Computed values

GeMgY (I4/mmm, no. 139) by DFT (r2SCAN) → density of states within about 0.4 eV of the Fermi energy 0.313 states/eV per atom
CoFe4Ni2Pd (I4mm, no. 107) by DFT (PBEsol) → total magnetic moment per atom 1.7 μB/atom